## Cu(H<sub>3</sub>PO<sub>4</sub>)<sub>2</sub>(H<sub>2</sub>PO<sub>4</sub>)<sub>2</sub> in P-1
r²SCAN+rVV10 results
effective mass of electrons at an angle of 18° to [1−1−1]: 30 m_0